Simulation summary

According to SevenNet-0 (machine-learned potential), Al5CuNi3Ir (No. 99) has a B0 of 158 GPa.
At the PET-MAD-S 1.6 (machine-learned potential) level, TiTaNb2N4 (P3m1) shows a B0 of 249 GPa.
At the PBEsol level, MgZnPI (P3m1) shows a B0 of 31 GPa.
At the MACE-MPA-0 (machine-learned potential) level, Ni2WTi (No. 123) shows a B0 of 197 GPa.
At the PET-OMat-S (machine-learned potential) level, HgP2 (P43212) shows a B0 of 54 GPa.
According to MACE-MPA-0 (machine-learned potential), SnGeSi2O8 (Pmmm) has a B0 of 221 GPa.
At the SevenNet-0 (machine-learned potential) level, cubic CaRuO3 (Pm-3m) shows a B0 of 173 GPa.
At the EAM (force field) level, PdNi7 (No. 225) shows a B0 of 176 GPa.
At the PET-OMat-S (machine-learned potential) level, TiHfCuSb3 (No. 25) shows a B0 of 91 GPa.
At the LAK level, metallic silver shows a B0 of 78 GPa. When it is measured, the bulk modulus is 100.7 GPa (fcc).
According to MACE-MPA-0 (machine-learned potential), Hf2LaNaO6 (No. 123) has a B0 of 173 GPa.
According to PET-MAD-S 1.6 (machine-learned potential), HgSrF3 (No. 161) has a B0 of 48 GPa.
At the r2SCAN level, B2NP (P3m1) shows a B0 of 226 GPa.
According to MACE-MPA-0 (machine-learned potential), Zr4MoN5 (R-3m) has a B0 of 238 GPa.
At the LDA level, In4TeSeS2 (No. 156) shows a B0 of 31 GPa.
According to LDA, Ti2SSe3 (P3m1) has a B0 of 47 GPa.